Calculated properties

According to HSE06 ΔSCF on r2SCAN+rVV10 geometries, a surface O atom (bonded to 3 Hf; 3.4 Å below the surface's top heavy atom; one of 6 alike) of a-HfO2 with OH coverage of 6.7 nm⁻² (remark: its lab check passed, but had no case like this; one small patch, and a learned potential made the glass) has an O 1s core ionization energy (vacuum-level reference, calibrated using one measured peak) of 534.42 eV and an O 1s core-level shift with respect to the substrate line of 0.07 eV.